First-principles data

Calculations on a Pt_Ga center in ZB gallium arsenide (charge +1, spin 1, about Cs symmetry, nucleus: As with 4 Ga at 2.45 to 2.46 Å, 6.18 Å from the atom with the most spin) with HSE06 (remark: the ground state is unsure; sensitive to the k-mesh; the isotropic part lacks core polarization; in a test radical the isotropic part was over 25% off the all-electron value) yield a smallest-magnitude principal value of the ⁷⁵As hyperfine tensor of 15.3 MHz, a ⁷⁵As A-tensor principal value (second largest in magnitude) of 15.8 MHz and a principal HFCC A(⁷⁵As), greatest in magnitude of 28.8 MHz. Calculations on As on Si's site next to S on O's site in alpha-quartz SiO2 (P3221) (charge 0, spin 1/2, about C1 symmetry, nucleus: As with 3 O at 1.75 to 1.79 Å and 1 S at 2.34 Å, part of the defect, 2.34 Å from the atom with the most spin) with HSE06 (remark: the isotropic part lacks core polarization; in a test radical the isotropic part was over 25% off the all-electron value) yield a smallest-magnitude principal value of the ⁷⁵As hyperfine tensor of 3253 MHz, a ⁷⁵As A-tensor principal value (second largest in magnitude) of 3314 MHz and a principal HFCC A(⁷⁵As), greatest in magnitude of 3479 MHz.